Computed values

| crystal | case | method | remark | result |
|---|---|---|---|---|
| non-crystalline In–Ga–Zn oxide with [In]:[Ga]:[Zn] = 1:3:6 | Ga atom (bonded to 4 O; 3.87 Å from the defect) at interstitial H (charge -1; as H on metal; nearest metals Zn at 1.7 Å, Ga at 1.7 Å, Zn at 2.5 Å, Zn at 2.9 Å and Zn at 3.1 Å) | LAK on r2SCAN geometries | such values missed their lab check; a learned potential made the glass; usually not the lowest form at this charge | C_Q(⁷¹Ga) -18.0 MHz |
| non-crystalline In–Ga–Zn oxide with [In]:[Ga]:[Zn] = 1:2:1 | Ga atom (bonded to 4 O; 3.84 Å from the defect) at an O vacancy holding one H (charge +1; as H on metal; the missing O was bonded to 2 In and 1 Ga; nearest metals Ga at 1.9 Å, In at 2.3 Å, In at 2.3 Å, Zn at 3.0 Å and In at 3.7 Å) | LAK on r2SCAN geometries | such values missed their lab check; a learned potential made the glass | C_Q(⁷¹Ga) 11.6 MHz |
| amorphous InGaZnO4 of low density (4.75 g/cm³) | Ga atom (bonded to 4 O; 3.10 Å from the defect) at an O vacancy holding one H (charge -1; as H on metal; the missing O was bonded to 2 In, 1 Ga and 1 Zn; nearest metals In at 1.7 Å, Ga at 2.0 Å, In at 2.4 Å, Zn at 2.7 Å and Zn at 3.4 Å) | HSE06 on r2SCAN geometries | such values missed their lab check; a learned potential made the glass; it may ionize in a larger cell; metals trap two of the electrons, and in HSE06 such forms are almost never as stable as charge +1 | C_Q(⁷¹Ga) 19.8 MHz |
| amorphous In-Ga-O with In:Ga = 1:5 | Ga atom (bonded to 4 O at 1.81 to 1.94 Å), non-defective cell, melt-quench realization 5 | LAK on r2SCAN geometries | such values missed their lab check; a learned potential made the glass | C_Q(⁷¹Ga) 24.6 MHz |
| non-crystalline In–Ga–Zn oxide with [In]:[Ga]:[Zn] = 2:3:1 | Ga atom (neighbours O at 1.80, 1.81, 1.82 and 1.91 Å; nearest metal Ga at 2.81 Å; 2.28 Å from the defect) at an O vacancy (charge +2; the missing O was bonded to 1 In and 2 Ga; nearest metals Ga at 2.3 Å, Ga at 2.4 Å, In at 2.6 Å, Zn at 2.8 Å and Ga at 3.1 Å) | HSE06 on r2SCAN geometries | such values missed their lab check; a learned potential made the glass; includes a lasting rearrangement of the glass | C_Q(⁷¹Ga) 19.2 MHz; electric-field-gradient (EFG) asymmetry η 0.38 |
| amorphous In-Ga oxide (In:Ga = 3:1) | Ga atom (neighbours O at 1.85, 1.87, 1.90, 2.00 and 2.03 Å; nearest metal Ga at 2.92 Å; 2.24 Å from the defect) at an O vacancy (charge +2; the missing O was bonded to 3 In and 1 Ga; nearest metals In at 2.2 Å, Ga at 2.2 Å, In at 2.3 Å, In at 2.5 Å and In at 3.3 Å) | LAK on r2SCAN geometries | such values missed their lab check; a learned potential made the glass; the structure isn't a minimum in HSE06 | C_Q(⁷¹Ga) -16.8 MHz; electric-field-gradient (EFG) asymmetry η 0.49 |
| amorphous In-Ga-Zn oxide (In:Ga:Zn = 1:4:1) | Ga atom (neighbours O at 1.87, 1.87, 1.91 and 2.01 Å; H at 1.80 Å; nearest metal In at 2.95 Å; 1.8 Å from the defect) at interstitial H (charge -1; as H on metal; nearest metals Ga at 1.8 Å, In at 1.9 Å, Ga at 2.8 Å, Ga at 3.0 Å and Zn at 3.2 Å) | HSE06 on r2SCAN geometries | such values missed their lab check; a learned potential made the glass; usually not the lowest form at this charge | C_Q(⁷¹Ga) 21.4 MHz; electric-field-gradient (EFG) asymmetry η 0.08 |
| amorphous In-Ga oxide (In:Ga = 1:1) | Ga atom (bonded to 5 O at 1.85 to 2.07 Å), defect-free, quenched sample 8 | LAK on r2SCAN geometries | such values missed their lab check; a learned potential made the glass | C_Q(⁷¹Ga) -13.1 MHz |